[r²SCAN] Ga2Al2AsSb3 (space group Pmm2), Pm order: energy per atom referenced to the Pmm2 atomic arrangement = 1.289 meV atom⁻¹